Calculated properties

With r²SCAN ΔSCF on r²SCAN+rVV10 geometries, we obtain for a C atom (bonded to H and 2 C; one of 4 alike) of adsorbed MgCp2 (with a ligand detached from its metal) on bare (110) face of NiAl (coverage = 1.08/nm2) (remark: not checked against measurements; partly dissociated, with a bond stretched by over 18%) a core-level C 1s binding-energy shift (relative to C bonded to H, 2 C and Mg in gaseous MgCp2, after adding the adsorbate-free surface's work function) of -1.26 eV, an initial-state part of the C 1s shift (relative to C bonded to H, 2 C and Mg in gaseous MgCp2, after adding the adsorbate-free surface's work function) of 1.39 eV and a final-state (screening) part of the C 1s shift (relative to C bonded to H, 2 C and Mg in gaseous MgCp2, after adding the adsorbate-free surface's work function) of -2.65 eV.
Calculations on C-precovered Mo(110) (11.6 C per nm²) with adsorbed Mo(CO) (simulation cell of 1.12 nm² in the surface plane) with rev-vdW-DF2 (remark: the surface itself rearranges; the layer rearranges into a lower form than its reference; the layer has a lower arrangement that the search missed; the search may have missed a lower arrangement of the layer; may include a further rebuilding of the surface) yield a shortest adsorbate-surface Mo-Mo bond length of 2.60 Å, a d_min(C–Mo), adsorbate C to surface Mo of 2.24 Å, a d_min(O–Mo), adsorbate O to surface Mo of 2.29 Å, a d_Mo–C of the adsorbed species of 1.99 Å and a d_C–O of the adsorbed species of 1.22 Å.
Calculations on substitutional Pd on the Zr site in amorphous Zr41Si11N48 (site average) with RPBE on r²SCAN geometries (remark: not checked against measurements; a learned potential made the glass) yield an E_sub with μ_Pd and μ_Zr set to the bulk elements of 2.76 eV.
With HSE, we obtain for the H-decorated N vacancy close to the interface of Si3N4 on Si(001) (2.1 Å into the a-Si3N4 from interface 1) (remark: one site in one model; includes a wider rearrangement of the stack; the defect moves or rebonds away from this site; not checked against measurements) an E_bind of H (isolated-atom reference, positive = stable against loss of the atom), same charge 0 with and without the atom of 5.07 eV, an E_bind of H (isolated-atom reference, positive = stable against loss of the atom), same charge -1 with and without the atom of 4.04 eV and a binding energy Eb with respect to a free H atom (EF at the Si CBM, Eb > 0 if bound) of 5.07 eV.
Calculations on a single F atom inserted into amorphous Ta50C25N25 (in one cell, at the most stable site, with nearby atoms Ta 2.24, Ta 2.25, Ta 2.27, Ta 2.52, N 2.57 Å away) with r²SCAN (remark: a most stable site has a host atom moved to another place, and a lower one may have been missed; a learned potential made the glass) yield a vibration frequency of the softest of the three fluorine modes in a static host of 266 cm-1, a vibrational wavenumber of F in the frozen host (intermediate of three modes) of 310 cm-1 and a F vibrational frequency (frozen host, highest of three modes) of 315 cm-1.
Calculations on water attack on cluster-modeled SiGe (Ge(SiH3)(OH)2-SiH3) with Ge-Si bond rupture in aqueous solution (1 M etchant, no further explicit water, direct path not via an adduct) with r²SCAN-D4/SMD//B3LYP-D4 (remark: this method missed its lab check) yield a G(reactant complex) − G(separated reactants) at 25 °C of 9.5 kJ mol⁻¹, a Gibbs free energy of the transition state (Ge–O formation, Ge–Si cleavage and H transfer) relative to the separated reactants at 25 °C of 173.6 kJ mol⁻¹ and a Gibbs free energy of the product complex relative to the separated reactants at 25 °C of -13.7 kJ mol⁻¹.
With DD-r²SCAN, we obtain for the point defect Pd_Zr in m-ZrO2 (overall spin moment 1 μB when the defect charge is +1, 0 μB when it is 0) (remark: the same atoms are lower as another defect; the host also self-traps holes; such values missed their lab check) an E_opt (vertical), hole photoionization to the valence band from charge +1 of 2.14 eV.
With HSE06 ΔSCF on r²SCAN+rVV10 geometries, we obtain for a C atom (in C2H6N; bonded to 3 H and N; one of 2 alike) of reacted Hf(NMe2)4 (split into C6H18HfN3 (on O and Ti) and C2H6N (on Ti)) on clean rutile TiO2(110) (coverage = 0.87/nm2) (remark: not checked against measurements; other products may be lower) a core-level C 1s binding-energy shift relative to C bonded to 3 H and N in gaseous Hf(NMe2)4, a mean over 8 such atoms of 0.30 eV.
Calculations on the reaction Ir(MeCp)(chd)* → Ir(cyclo[CH2CHCHCHCHCH])(MeCp)* + H* on Ir(211) precovered with 7.7 CO per nm² (1.82 nm² cell, chd: 1,3-cyclohexadiene) with harmonic transition-state theory on optB88-vdW//rev-vdW-DF2 (remark: the same calculation in rev-vdW-DF2 missed its lab check on clean surfaces' barriers; any barrier to entering the layer is left out; may be too fast, as any rise to the separated fragments isn't counted) yield a base-10 logarithm of the reaction probability per incident gas molecule at 300 °C, if not blocked by the layer of 0.0.
With HSE06-D3(BJ)//r²SCAN+rVV10 with a ωB97M-V cluster correction, we obtain for the etch step (*Si)3Si(OH) + HBr(g) → (*Si)3SiBr + H2O(g) (HBr replacing OH) on OH-terminated Si(111) (one OH per top-layer Si) (periodic slab with a lateral area of 1.15 nm²) (remark: r2SCAN+rVV10 missed its lab check on barriers; a higher saddle may lie on the way; the saddle covers only a later part of the step) an Ea (from the adsorbed state) of 0.54 eV.
Calculations on an O adatom on Os(0001) with GGA-PBEsol (remark: the same calculation in r2SCAN+rVV10 missed its lab check on barriers) yield a lowest-barrier direction's hop activation energy of 0.751 eV.
With RPBE on r²SCAN geometries, we obtain for vacancy-mediated indium diffusion in HfN (Fm-3m, #225) (N-substitutional, in a pair with V_N, rich limits at Δμi = 0 or zero vacancy formation energy, whichever is reached first, without other compounds) (remark: the same calculation in r2SCAN missed its lab check; diffusion in real samples may be far faster) an activation energy of diffusion with equilibrium vacancies, Hf-rich of 2.54 eV and an activation energy of diffusion with equilibrium vacancies, N-rich of 3.31 eV.
With r²SCAN, we obtain for an O atom (bonded to 2 In and 1 Ga; 3.20 Å from the defect) at interstitial H (charge +1; as a hydroxyl; nearest metals In at 2.5 Å, In at 2.6 Å, In at 2.8 Å, Ga at 2.9 Å and In at 3.0 Å) in amorphous indium-gallium oxide (2:1 In:Ga) (remark: not checked against measurements; a learned potential made the glass; includes a lasting rearrangement of the glass; without the cell's charged background, about 0.2 eV higher per unit of positive charge; with the core hole its sign may differ) an O 1s XPS binding energy shift (initial-state approximation) referenced to the mean of all O sites in the defect-free film of -0.46 eV and a defect-induced initial-state shift in the O 1s binding energy of the same atom of 0.08 eV.
Calculations on Zn on Al's site in Ga7AlAs8 (F-43m) (an ordered alloy) with DD-RSH-CAM (remark: this method missed its lab check) yield a highest stable charge q of 0.00 e and a q_min (lowest stable charge state) of -1 e.
With PBEsol on r²SCAN+rVV10 geometries, we obtain for a tetragonal BaTiO3(001) thin film (space group P4mm) with platinum (001) top and bottom electrodes shorted together (17 cation planes, BaO-terminated, fcc Pt strained to the film, abrupt single-domain model, Sr in place of all the outermost cations at the top interface, polarized away from the top interface) (remark: not checked against measurements) a through-thickness electric field in the film (positive along P, negative against it) of 0.7 MV/cm.
Calculations on an O atom (bonded to 2 Ga and 1 Zn; 2.72 Å from the defect) at interstitial H (charge -1; as a hydroxyl; nearest metals Ga at 2.4 Å, Ga at 2.5 Å, Ga at 2.6 Å, Ga at 3.1 Å and Ga at 3.2 Å) in amorphous gallium-zinc oxide (5:1 Ga:Zn) with HSE06 on r²SCAN geometries (remark: such values missed their lab check; a learned potential made the glass; metals trap two of the electrons; includes a lasting rearrangement of the glass) yield a ¹⁷O quadrupole coupling constant (C_Q) of -5.47 MHz.
With r²SCAN, we obtain for Cu (Fm-3m) (in uniaxial strain normal to (111), lateral lattice held) (remark: past the first instability in r2SCAN) an effective elastic modulus of the slowest sound wave at tensile strain ε = 15% of -1.2 GPa.
With GGA-PBEsol, we obtain for Zn_2 on clean RuAl(110) (putative global minimum, unreacted with the surface) (remark: the same calculation in r2SCAN+rVV10 missed its lab check) an Eb/n relative to isolated adatoms (positive = attractive) of 0.11 eV, a detachment energy of one atom to an isolated adatom of 0.22 eV, an E/atom above the bulk metal of -0.47 eV and an energy released per atom on forming the adsorbed cluster from free gas-phase atoms (positive if exothermic) of 2.05 eV.
Calculations on the gas-phase formation of TaBrF4 and BBr2F from TaF5 and BBr3 via ligand exchange with ωB97M-V//ωB97X-D3(BJ) (remark: not checked against measurements; part of the path wasn't followed, so the barrier may be higher) yield a 298 K enthalpy of the transition structure on the singlet PES relative to infinitely separated reactants of -13.6 kJ mol⁻¹.
Calculations on an O atom (bonded to 1 In, 1 Ga and 2 Zn; 2.72 Å from the defect) at an O vacancy holding one H (charge -1; as H on metal; the missing O was bonded to 1 In and 3 Zn; nearest metals Zn at 1.7 Å, Zn at 1.9 Å, In at 2.0 Å, Zn at 2.1 Å and Zn at 3.3 Å) in In-Ga-Zn oxide (amorphous, 3:1:2 metal atomic ratio) with r²SCAN (remark: such values missed their lab check; a learned potential made the glass; it may ionize in a larger cell; metals trap two of the electrons, and in HSE06 such forms are almost never as stable as charge +1) yield a ¹⁷O quadrupole coupling constant (C_Q) of 2.33 MHz and an EFG asymmetry parameter η of 0.27.
Calculations on an In atom (bonded to 5 O; 3.12 Å from the defect) at interstitial H (charge -1; as H on metal; nearest metals Zn at 1.7 Å, In at 1.9 Å, In at 2.7 Å, In at 3.1 Å and In at 3.2 Å) in amorphous In-Zn oxide (In:Zn = 2:1) with r²SCAN (remark: such values missed their lab check, which had only other elements; a learned potential made the glass; usually not the lowest form at this charge) yield a C_Q (e²qQ/h) of ¹¹⁵In of 54 MHz and an EFG asymmetry parameter η of 0.25.
With r²SCAN molecular dynamics, we obtain for the recoil ejection of H from the surface of hydroxylated α-Al2O3(0001), with 15.3 bridging OH per nm² (kick along the outward normal to the H atom, which has 1 H-O bond to the surface and is outermost, 1.37 nm² cell at 0 K, one trajectory after a recoil of 5.321 eV) a normal translational energy En of H at time 1.87 fs of 2.77 eV, a normal translational energy En of H at time 4.96 fs of 0.73 eV, a normal translational energy En of H at time 10.49 fs of 0.28 eV, a normal translational energy En of H at time 17.9 fs of 0.21 eV and a normal translational energy En of H at time 26.05 fs of 0.18 eV.
With PW6B95-D3(BJ)//ωB97X-D3(BJ), we obtain for the gas-phase formation of PtH2(CO)2 and SiH3Cl from PtHCl(CO)2 and SiH4 via ligand exchange (remark: not checked against measurements) an enthalpy of reaction at 298 K of -40.4 kJ mol⁻¹.
Calculations on 4H-SiC (P63mc) with Mg on 6.25% of the C sites (3.0×10²¹ cm⁻³) (periodic array of neutral dopants, site beside 4 Si (quasi-cubic), at the undoped r2SCAN lattice, site symmetry 1, no spin-orbit coupling) with TASK on r²SCAN geometries (remark: not checked against measurements; the structure may be peculiar to so small a cell; another form is close in energy, and other methods may prefer it) yield a change in VBM energy due to doping, with the host atom cores as reference of -0.233 eV, a valence-band-edge spectral weight after doping of 76 % and an atom-projected weight of Mg at the valence band edge EV of 0.1 %.
With TASK on r²SCAN+rVV10 geometries, we obtain for a shorted FeCAP made of (001)-oriented Pca21 Hf0.5Zr0.5O2 and Ti(0001) electrodes (8 cation layers, ordered alloy, hcp Ti strained to match the film, abrupt interfaces, single domain, polarization referenced to cubic fluorite) (remark: the same calculation in HSE06 missed its lab check; the film became distorted at an interface) an electron Schottky barrier height with polarization pointing away from the interface of 1.12 eV, a Schottky barrier for electrons ΦBn (P toward the contact) of 0.58 eV, a p-type SBH (polarization away from the interface) of 4.19 eV and a hole injection barrier at the electrode to which the polarization points of 4.73 eV.
With r²SCAN, we obtain for antipolar Pbca-Hf0.5Zr0.5O2 with 3.12% of the host cations replaced by barium and 1.56% of the oxygen sites left vacant to compensate (εxx = εyy = -2% referred to the polar phase's (001) plane, this phase's own lowest-energy orientation, one SQS realization, Zr16Hf15BaO63) (remark: not checked against measurements) a calculated energy gap (counting any defect levels) of 4.4 eV.
With r²SCAN+rVV10, we obtain for a bilayer of WSiGeN4 (N-Si-N-W-N-Ge-N from the bottom) sliding from AbBcBbA BcCaCcB to AbBcBbA CaAbAaC stacking (bottom-up stacking notation, uppercase anions) (remark: not checked against measurements) a sliding barrier (out of AbBcBbA BcCaCcB stacking) of 12.60 meV per unit cell and a peak interlayer shear stress (out of AbBcBbA CaAbAaC stacking) of 667 MPa.
Calculations on the point defect Y_Ti in Ti3SiC2 (P63/mmc, #194) (lowest-energy inequivalent site) with PBEsol on r²SCAN geometries (remark: not checked against measurements) yield a dissolution energy of Y with elemental bulk Y and Ti as reference states of 1.83 eV.
With r²SCAN, we obtain for an O atom (bonded to 1 Si at 1.57 Å and 1 La at 2.19 Å with an angle of 148°; bonded to the added La; 3.7 Å into the amorphous SiO2 from the electrode's outer plane) at La on Si's site (2.8 Å into the amorphous SiO2 from the electrode's outer plane) in a stack of amorphous SiO2 sandwiched between Ru(0001) electrodes with 1.1 additional O atoms/nm² (remark: one small model of the interface) a ground-state Bader charge of O of -1.54 e and a number of electrons gained by the core-ionized atom in bands within ~1 eV of EF of 0.00.
With binary-encounter-Bethe (BEB) theory on Hartree-Fock orbitals with an ωB97M-V threshold, we obtain for gaseous ZnEt2(thf) (name: diethyl(tetrahydrofuran)zinc) (remark: this method missed its lab check) a peak electron-impact TICS of 25.4 Å².
Calculations on a surface Pt atom (bonded to 2 H and 9 Pt; 0.1 Å above the adsorbate-free surface's top heavy atom; one of 2 alike) beside reacted Si2H6 (split into 2 × SiH (on Pt) and 4 × H (on Pt)) on pristine Pt(111) (coverage = 0.94/nm2) with PBEsol ΔSCF on r²SCAN+rVV10 geometries (remark: its lab check passed, but had no case like this; other products may be lower) yield a Pt 4f7/2 core-level binding energy relative to EF (calibrated against one experimental peak) of 70.97 eV and a binding energy offset of the platinum 4f7/2 photoemission peak from the substrate's own peak of -0.09 eV.
With r²SCAN ΔSCF, we obtain for a Zn atom (neighbours O at 1.91, 1.92, 2.11 and 2.11 Å; nearest metal Ga at 2.77 Å) in amorphous Ga-Zn oxide (Ga:Zn = 1:1) (defect-free, quenched sample 4) (remark: not checked against measurements; a learned potential made the glass) a ΔEB(Zn 2p) with respect to the pristine-film Zn average of 1.06 eV.